compound  space group  system  functional  −ΔE_rxn for H2O uptake [eV per molecule]  H2O uptake by weight in the first reaction step [%]
BaSO4  Pnma  species: H2O  DFT (r2SCAN)  0.65  0.00
InAlSb2  I-42d  species: H2O  r2SCAN+rVV10  2.80  7.0